Calculations on interstitial Ti in diamond cubic Si in Fd-3m (charge +1, spin 3/2, about Td symmetry, nucleus: Si with 4 Si at 2.35 to 2.36 Å, 4.53 Å from the atom with the most spin, mean of 12 alike) with DFT-HSE06 (remark: the isotropic part lacks core polarization) yield a smallest-magnitude principal value of the ²⁹Si hyperfine tensor of -1.87 MHz, a ²⁹Si principal hyperfine coupling constant (intermediate in magnitude) of -1.92 MHz and a ²⁹Si principal hyperfine coupling constant of largest magnitude of -2.28 MHz.